| crystal | symmetry | theory | remark | mixing enthalpy with respect to Fdd2 Nb3AsP2 and Fdd2 Ta3AsP2 [meV atom⁻¹] |
|---|---|---|---|---|
| TaNb5As2P4 | P1 | DFT (LDA) | doubtful: it includes the strain energy of another functional's geometry | -0.237 |
| monoclinic Ta2NbAsP2 | Cc | TPSSh | doubtful: it includes the strain energy of another functional's geometry | -1.461 |